DFT results

formula  symmetry  method  volume per atom [Å^3/atom]
LuSI  Pmmn  r2SCAN+rVV10  32.1